DFT results

formula  system  method  quadrupole coupling eQVzz/h of ⁶⁹Ga [MHz]  net spin on the atom (in its Voronoi cell) [electrons]
gallium(III) nitride  gallium-site scandium complexed with gallium-site iron, charge +1, spin 2, about C1 symmetry, nucleus: Ga with 4 N at 1.93 to 2.00 Å, 3.18 Å from the atom with the most spin  DD-PBE0 on HSE06 geometries  19.6  0.012